First-principles data

Hf2CAs (P63/mmc, hexagonal), +1% biaxial strain in the (0001) plane / PET-MAD-S 1.6 (machine-learned potential) / average volume per atom: 16 Å³/atom
H-phase Ti2AlN, +1.6% uniaxial strain along [0001] / DFT (PBEsol) / average volume per atom: 13 Å³/atom